First-principles data

At the DFT (r2SCAN) level, HfZr7Fe2Ni2As4 [Cm] shows an average DOS within approximately ±0.4 eV of the Fermi level of 0.712 states/eV per atom and an energy relative to the composition-weighted average of Zr4FeNiAs2 and Hf4FeNiAs2 in their Pm forms of -3.592 meV/atom.